Calculated properties

r2SCAN+rVV10 gives Co(0001)/baddeleyite-structured HfO2(−111) a metal–substrate distance of 1.47 Å. r2SCAN gives La3Ni3Ga (Cmcm) a smallest commensurate supercell area on GaN(0001) with strain ≤ 2% of 228 Å² and a strain ε at the optimal simple lattice match with GaN(0001) of 23.7 %. r2SCAN+rVV10 predicts that monolayer In2Se3-tet stacked on monolayer MoS2 has a binding energy per unit area of 14.6 meV/Å^2, a d_int of 3.46 Å and a dipole-induced potential step at the interface of -0.0439 eV. r2SCAN+rVV10 predicts that the rhombohedral CsICl2(11-20)/InSe(0001) (P-6m2) interface has an ideal work of separation of 0.226 J/m², a shortest interfacial contact distance of 3.76 Å and an interfacial dipole shift of 0.143 eV. r2SCAN+rVV10 gives the cubic LaSb(100)/cubic ZrIr3(100) interface an ideal work of separation of 2.87 J/m², a shortest interfacial contact distance of 2.64 Å and a Φ(LaSb) − Φ(ZrIr3) of -1.41 eV. r2SCAN+rVV10 predicts that Pm-3n Mo3Ga(110) on P3121 GeO2(10-11) has a shortest interfacial contact distance of 2.01 Å and an interfacial dipole shift of -0.633 eV. r2SCAN+rVV10 gives the cubic NaF(100)/cubic GaSb(100) interface, lattice match 2 an ideal work of separation of 0.347 J/m², a shortest interfacial contact distance of 2.10 Å and an interfacial dipole shift of -1.94 eV. r2SCAN+rVV10 gives the cubic Au(100)/orthorhombic Ba5Sb4(100) interface a shortest interfacial contact distance of 2.80 Å and an interfacial dipole shift of 1.17 eV. r2SCAN+rVV10 predicts that the cubic ThO2(111)/hexagonal MoSe2(0001) interface has an ideal work of separation of 0.370 J/m², a shortest interfacial contact distance of 3.08 Å and an interfacial dipole shift of 0.00940 eV. r2SCAN+rVV10 predicts that monolayer AlOCl stacked on monolayer PdS2 has a binding energy per unit area of 11.4 meV/Å^2, a d_int of 3.27 Å and a dipole-induced potential step at the interface of -0.0951 eV. r2SCAN+rVV10 with HSE06 band edges gives P-43m Cu3TaS4(100) on I41/a SrWO4(001) a valence band offset of Cu3TaS4 with respect to SrWO4 of 2.91 eV and a conduction band offset of Cu3TaS4 with respect to SrWO4 of -0.189 eV. r2SCAN predicts that the (100) surface of Mg3Se2S (Cmc21) has an ionization potential (IP) of 6.67 eV. r2SCAN+rVV10 with HSE06 band edges predicts that Fm-3m Pt(111) on C2/m NiPS3(001) (remark: this method failed a lab check: a barrier's change between two metals on one substrate) has an n-SBH of 1.51 eV and a p-SBH of 1.48 eV. HSE06 with spin–orbit coupling predicts that a Ge/In0.375Al0.25Ga0.375As0.25P0.75 heterostructure, coherently strained to (110)-oriented Ge (remark: this method failed a lab check: barrier for electrons) has a conduction band offset of In0.375Al0.25Ga0.375As0.25P0.75 with respect to Ge of 0.306 eV. r2SCAN+rVV10 gives Ir(111)/corundum-structured Al2O3(0001) a metal–substrate distance of 2.35 Å. r2SCAN+rVV10 predicts that the orthorhombic InI(001)/tetragonal CdAs2(100) interface has an ideal work of separation of 0.548 J/m², a shortest interfacial contact distance of 2.68 Å and an interfacial dipole shift of 0.480 eV. r2SCAN+rVV10 gives the cubic ZnTe(110)/cubic Cu2O(110) interface a shortest interfacial contact distance of 1.99 Å. r2SCAN predicts that Fe5CoGa2 (Pbam) has a mean atomic volume of 12.1 Å³/atom. r2SCAN+rVV10 predicts that the tetragonal SrWO4(101)/tetragonal CuInS2(101) interface has an ideal work of separation of 0.806 J/m², a shortest interfacial contact distance of 2.19 Å and an interfacial dipole shift of -2.13 eV. r2SCAN+rVV10 predicts that C2/m CuAl(11-2) on Fm-3m CaO(100) has a shortest interfacial contact distance of 1.84 Å and an interfacial dipole shift of 2.44 eV. r2SCAN+rVV10 gives the orthorhombic Ni2Si(100)/orthorhombic Sb2S3(101) interface (remark: this method failed a lab check: work of separation) an ideal work of separation of 1.78 J/m². r2SCAN+rVV10 predicts that the cubic GaN(110)/cubic BP(110) interface has an ideal work of separation of 4.09 J/m², a shortest interfacial contact distance of 1.58 Å and an interfacial dipole shift of -1.39 eV. r2SCAN+rVV10 with HSE06 band edges predicts that the cubic Rb2Se(110)/tetragonal Pb2ZrTiO6(100) [perovskite (110)] interface has a valence band offset of Rb2Se with respect to Pb2ZrTiO6 of 0.857 eV. r2SCAN+rVV10 with HSE06 band edges gives a cubic TiN(100) contact on trigonal SrMg2As2(10-11) (remark: this method failed a lab check: a barrier's change between two metals on one substrate) an n-SBH of 0.779 eV and a p-SBH of 1.08 eV. r2SCAN+rVV10 with HSE06 band edges gives a monoclinic NbSb2(001) contact on tetragonal CdSnP2(110) (remark: this method failed a lab check: a barrier's change between two metals on one substrate) an n-SBH of 0.668 eV and a p-SBH of 0.531 eV. r2SCAN+rVV10 predicts that TaAu (P4/mmm) has a r2SCAN+rVV10 work of adhesion to MgO(001) of 3.17 J/m². r2SCAN gives Al2Ti5N3 (R-3m) (remark: the crystal is unstable) a reaction exothermicity with solid nickel of 1.11 eV per Ni atom. r2SCAN+rVV10 gives Ti5Si2Sb2 (Cmce) (partner: Mg(0001), face: (0 0 1)) a Wad on Mg(0001) (r²SCAN+rVV10) of 1.58 J/m². r2SCAN+rVV10 gives the cubic Au(111)/rhombohedral TeO3(01-12) interface, lattice match 4 (remark: this method failed a lab check: work of separation) an ideal work of separation of 1.75 J/m². r2SCAN+rVV10 predicts that the cubic Ca2Ta2O7(110)/monoclinic HfS3(001) interface has an ideal work of separation of 0.310 J/m², a shortest interfacial contact distance of 2.88 Å and an interfacial dipole shift of 0.185 eV. r2SCAN+rVV10 with HSE06 band edges predicts that monolayer ZnPS3 stacked on monolayer PtSeS has a conduction band offset of ZnPS3 with respect to PtSeS of 1.24 eV. r2SCAN predicts that a Ba/CdS(000-1) Schottky junction has an interfacial energy per unit area (γ_int) of -4.83 J/m².